DFT results

formula; space group; system; theory; remark; surface energy σ [J/m^2]
CsCNS(100); Pnma, #62; film 7.9 angstroms in thickness; revTPSS; doubtful: it includes the strain energy of another functional's geometry; 0.07
Ga3AlIn2N6(10-10); P31m, #157; film 14.8 angstroms in thickness; DFT-PBEsol; -; 1.59
matlockite PbFCl(100); -; film 4.1 angstroms in thickness; DFT-PBE; -; 0.17
Sr2GaTaO6(100); I4/m, #87; film 5.5 angstroms in thickness; DFT-r2SCAN; -; 1.15